Simulation summary

Calculations on Cu2CoSn3S8 (R-3m, #166) with r2SCAN yield an average QTAIM atomic volume of Cu of 14.6 Å³, an average QTAIM atomic volume of Co of 10.5 Å³, an average QTAIM atomic volume of Sn of 14.6 Å³ and an average QTAIM atomic volume of S of 23.5 Å³.
Calculations on Pb2O3 (Pmn21, #31) with r²SCAN + spin-orbit coupling yield a valence-band spin splitting of 2 meV, a magnitude of the conduction-band spin splitting of 0.00 meV and a linear spin-splitting coefficient of the conduction band of 0.09 eV Å.
Calculations on CuAu8In2 (Immm, #71) with r2SCAN yield a 400–700 nm absorption cross section per volume of a sphere in water in the small-particle limit of 24 μm²/μm³ and a 700–1350 nm absorption cross section per volume of a sphere in water in the small-particle limit of 1.7 μm²/μm³.
Calculations on Ta3VRu2 (P4/mmm, #123) with r2SCAN yield a 400–700 nm absorption cross section per volume of a sphere in water in the small-particle limit of 9.8 μm²/μm³ and a 700–1350 nm absorption cross section per volume of a sphere in water in the small-particle limit of 3.4 μm²/μm³.
With r²SCAN+rVV10, we obtain for SrYCuTe3 (P21/m) an EFG tensor eigenvalue V_zz for Cu of 1.51 ×10²¹ V/m², an asymmetry parameter η of the Cu EFG tensor of 0.02, a Cu quadrupolar coupling constant C_Q (absolute value) of 8.02 MHz and a highest nuclear quadrupole resonance frequency of copper of 4.01 MHz.
Calculations on CaBe2As2 (P-3m1, #164) with r2SCAN yield a Be quadrupolar coupling constant C_Q (absolute value) of 0.060 MHz, a highest nuclear quadrupole resonance frequency of beryllium of 0.030 MHz, an EFG tensor eigenvalue V_zz for As of -0.58 ×10²¹ V/m², an asymmetry parameter η of the As EFG tensor of 0.00, an As quadrupolar coupling constant C_Q (absolute value) of 4.36 MHz and a highest nuclear quadrupole resonance frequency of arsenic of 2.18 MHz.
With r2SCAN, we obtain for CsIrTaO6 (Imma, #74) an electron DOS mass m_de of 2.3 m_e, a N_c at 300 K of 9e+19 cm^-3, an energy difference from the first conduction band to the next with the same spin of 0.21 eV, a hole effective mass of 6.6 m_e, a density-of-states mass m_d* for holes of 6.7 m_e and a N_V (300 K) of 4.4e+20 cm^-3.
Calculations on Ca6NiAg2 (P21/c, #14) with r2SCAN yield a NN Ca–Ni separation of 2.73 Å and a NN Ca–Ag separation of 3.08 Å.